Al9CrO12(BO3)2 (space group P1)
functional: r²SCAN+U and HSE06
low-frequency dielectric constant: 6